CePdSb2 [P4/nmm], neutral Pd-on-Sb antisite (8-fold site), 32-atom cell; DFT-PBEsol (remark: doubtful: the average over energy may be far from the value at the Fermi level itself, and can even change the other way); DOS near EF (about ±0.4 eV): 1.982 states/eV per atom
monoclinic TiZr2TaSe8 [C2/m]; GFN1-xTB (tight binding) (remark: doubtful: it relaxed to a cell whose proportions differ from the given one's by over 8%); DOS near EF (about ±0.4 eV): 1.067 states/eV per atom
zeta-Cu10Sn3 [P6_3/m], substitutional Ni impurity at the Cu site (site 2 of 4), 1 out of 20; DFT-HSE06 (remark: doubtful); DOS near EF (about ±0.4 eV): 0.193 states/eV per atom
trigonal In5BN3P3 [P3m1], substitutional Mg impurity at the In site (site 4 of 5), 20% Mg doping; DFT-HSE06; DOS near EF (about ±0.4 eV): 0.211 states/eV per atom